We ran DFT-HSE06 on a defect pair of H in an interstitial position and S at a substitutional site in diamond cubic Si (charge 0, spin 1/2, about C3v symmetry, nucleus: H with 1 Si at 1.52 Å, part of the defect, 5.9 Å from the atom with the most spin) (remark: the cell is far too small for this state) and found that its weakest principal component of the ¹H hyperfine interaction is 6.44 MHz, its ¹H A-tensor principal component of second-largest magnitude is 6.44 MHz and its ¹H A-tensor principal component of greatest magnitude is 6.75 MHz.

When a defect pair of H in an interstitial position and a substitutional Mg impurity at the Hf site in polar orthorhombic HfO2 (Pca21) (charge 0, spin 1/2, about C1 symmetry, nucleus: H with 1 O at 0.98 Å, 1 Mg at 2.16 Å and 1 Hf at 2.52 Å, part of the defect, 2.99 Å from the atom with the most spin) is calculated with DFT-HSE06 (remark: this charge is never the stable one; the electron may be partly the host's own), the weakest principal component of the ¹H hyperfine interaction is -2.19 MHz, the ¹H A-tensor principal component of second-largest magnitude is -3.02 MHz and the ¹H A-tensor principal component of greatest magnitude is 4.50 MHz.